First-principles data

crystal  system  functional  shortest adsorbate-surface Mo-Mo bond length [angstrom]  minimum adsorbate–surface O–Mo distance [angstrom]  maximum Mo–F bond distance in the adsorbate [angstrom]  maximum Mo–O bond distance in the adsorbate [angstrom]
MoO2F2 on CH3/Mo(110) at a precoverage of 7.1 CH3/nm²  1.12 nm² cell  rev-vdW-DF2  2.56  2.06  1.93  2.08